We ran HSE06 on C on N's site next to Si on Al's site in wurtzite AlN (P63mc) (charge +1, spin 1/2, about Cs symmetry, nucleus: Al with 4 N at 1.88 to 1.94 Å, 2.95 Å from the atom with the most spin) (remark: the isotropic part lacks core polarization) and found that its smallest-magnitude principal component of A(²⁷Al) is 6.61 MHz, its intermediate-magnitude principal value of the ²⁷Al hyperfine tensor is 6.64 MHz and its ²⁷Al principal hyperfine constant Aii (largest in magnitude) is 7.72 MHz.
We ran r2SCAN ΔSCF on a Ga atom (neighbours O at 1.86, 1.87, 1.90 and 1.91 Å; nearest metal Ga at 2.87 Å; 2.28 Å from the defect) at an O vacancy (charge +2; the missing O was bonded to 2 Ga and 1 Zn; nearest metals Ga at 2.0 Å, Ga at 2.3 Å, Zn at 2.5 Å, Ga at 3.1 Å and Ga at 3.4 Å) in amorphous Ga-Zn-O with Ga:Zn = 2:1 (remark: not checked against measurements; a learned potential made the glass; includes a lasting rearrangement of the glass; without the cell's charged background, about 0.2 eV higher per unit of positive charge) and found that its Ga 2p core-level shift (CLS) from the mean Ga binding energy in the pristine film is 0.87 eV.
When the band of the Si-H stretch of SiH bonded to three Si (one mode per cell) at the reacting site after the step SiH3Cl(g) → SiH2Cl* + H* (at neighbouring atoms of two dimers in one row (bare Si and bare Ge)) on bare Si(001) slab with the (2×1) reconstruction (2.4 nm² cell) is calculated with r2SCAN+rVV10 (remark: the product may have lower forms), the ν̃_harm is 2152 1/cm, the anharmonic wavenumber estimated from a Morse potential is 2071 1/cm and the harmonic vibrational frequency upon H-to-D isotopic substitution is 1548 1/cm.
When Ni at the Σ9 (221)[1-10] symmetric tilt grain boundary in fcc Rh (substituting for Rh, 2.31 solute atoms per nm²) is calculated with PBEsol + Landauer transport (remark: the same calculation in r2SCAN missed its lab check on pure metals' clean boundaries; what a magnetic solute adds depends strongly on the functional; the functionals differ on the solute's moment; may not be converged; its magnetic state is unsure), the AR_↑ is 0.899 fΩ m² and the RA_↓ is 0.899 fΩ m².
When (CH3)3CNH2 on C2H5-precovered Ru(0001) (4.9 C2H5/nm²) (1.02 nm² cell) is calculated with RPBE//rev-vdW-DF2 (remark: the same calculation in rev-vdW-DF2 missed its lab check on clean surfaces; the layer rearranges into a higher form than its reference, and a lower one may exist; the layer has a lower arrangement that the search missed; the search may have missed a lower arrangement of the layer), the adsorption energy E_ads (negative = bound) is 1.19 eV and the change in adsorption energy relative to the clean surface (positive = weaker binding) is 1.50 eV.
When atomic O adsorbed on Mo(321) precovered with 7.2 Cl per nm² (1.11 nm² cell) is calculated with rev-vdW-DF2, the shortest O–Mo bond length between adsorbate and surface is 2.01 Å.
When P on Si's site in Si2N2O (Cmc21) (charge -1, C1 symmetry, local vibrational mode: the only one, mostly of atoms other than the defect's P, in a phonon gap) is calculated with r2SCAN (remark: its lab check passed, but had no case like this), the ν_harm is 824 1/cm.
When a defect pair of a C substitutional on O and a Hf substitutional on Zr in monoclinic O2Zr (P21/c) (charge +1, spin 1/2, on the O site with 3 Zr at a mean 2.09 Å, about C1 symmetry, nucleus: Hf with 6 O at 2.08 to 2.27 Å and 1 C at 2.22 Å, part of the defect, 2.22 Å from the atom with the most spin) is calculated with DD-PBE0 on HSE06 geometries, the Voronoi atomic spin population ρ is 0.016 electrons.
When (0001) cleavage of hexagonal MoTe2 (P63/mmc) (2H polytype, cut between atomic planes 3.52 Å apart, with Te outermost on both sides) is calculated with r2SCAN+rVV10, the elastic stiffness C′_33 (x′_3 along the plane normal) is 43 GPa.
We ran ωB97X-D3(BJ) on the gas-phase reaction Ru(cyclo[CHCHCHCHN])(EtCp) + Si(NH2)4 → Ru(cyclo[CHCHCHCHN])(NH2) + Si(NH2)3(cyclo[C(CH2CH3)CHCHCHCH]) (second reactant: a molecular model of an amino group; surface modeled: silicon nitride) and found that its r_Ru–N (new bond in product 1) is 1.89 Å, its MBO of the newly formed Ru–N bond in product 1 is 0.96, its q_Hirshfeld(Ru) in product 1 is 0.36 e, its length of the new silicon–carbon bond in the second reaction product is 1.92 Å, its Mayer bond index for the Si-C bond formed in the second product is 0.85 and its Hirshfeld atomic charge of Si in the second reaction product is 0.45 e.
When a 3-atom magnesium cluster supported on β-Si3N4(10-10) bearing 4.5 NH2 and 4.5 NH per square nanometre (lowest form found, unreacted with the surface) is calculated with PBEsol (remark: the same calculation in r2SCAN+rVV10 missed its lab check; the flat form isn't level), the −E_form per atom of the adsorbed cluster, relative to isolated adatoms (positive = stable) is 0.38 eV, the binding energy of one atom to the rest of the adsorbed cluster, relative to an isolated adatom (positive if bound) is 0.83 eV, the energy per metal atom referenced to the bulk phase of the metal is 1.08 eV and the binding energy per atom relative to free atoms (positive = bound) is 0.63 eV.
We ran HSE06 on a Hf substitutional on Mg in tetragonal ordered Mg0.5Zn0.5Se (P-4m2) (an ordered alloy) and found that its maximum stable charge state is 2 e and its lowest stable charge state is 0.00 e.
When a surface Cu atom (bonded to 9 Cu, and to O of the adsorbate; 0.1 Å above the adsorbate-free surface's top heavy atom) beside intact adsorbed Si(OEt)4 on adsorbate-free Cu (111) facet (coverage 0.67 per nm²) is calculated with PBEsol ΔSCF on r2SCAN+rVV10 geometries (remark: its lab check passed, but had no case like this), the Cu 2p3/2 core-level binding energy relative to EF (calibrated against one experimental peak) is 932.49 eV and the EB(Cu 2p3/2) − EB(substrate Cu 2p3/2) is -0.32 eV.
When a defect pair of an O substitutional on N and a Si substitutional on B in cubic BN (F-43m) (charge +1, spin 1/2, about Cs symmetry, nucleus: B with 4 N at 1.56 to 1.58 Å, 2.44 Å from the atom with the most spin) is calculated with r2SCAN on HSE06 geometries (remark: this charge is never the stable one; in a test radical the isotropic part was over 25% off the all-electron value), the a_iso(¹¹B) is 5.09 MHz and the ¹¹B anisotropic hyperfine constant b (A∥ = a + 2b) is 0.46 MHz.
When the first transition state in the aqueous cleavage of the Si-O bond of Si(C(CH3)3)(OH)2-OSiH3 (a cluster model of a low-k film or a silane's monolayer) by HF (3 further explicit waters, etchant at 1 mol/L, associative path; at this point: Si-F forms and H transfer) is calculated with B3LYP-D4/C-PCM, the interatomic distance r(Si-O) for the bond to the departing group is 1.697 Å, the abs(ν_imag) is 162 1/cm, the silicon–fluorine separation along the forming bond is 2.160 Å and the ∠(forming bond, bond to LG) is 169 °.
We ran PBEsol on HSE06 geometries on a Rh substitutional on Hf in monoclinic HfO2 (P21/c) (charge +1, spin 1, about C1 symmetry, nucleus: O with 1 Rh at 1.90 Å and 2 Hf at 2.12 Å, 1.9 Å from the atom with the most spin) and found that its isotropic ¹⁷O HFCC is -4.63 MHz, its A_dip(¹⁷O) (A∥ = A_iso + 2A_dip) is -10.2 MHz, its ¹⁷O quadrupolar coupling constant CQ is -5.80 MHz and its Voronoi atomic spin population ρ is 0.120 electrons.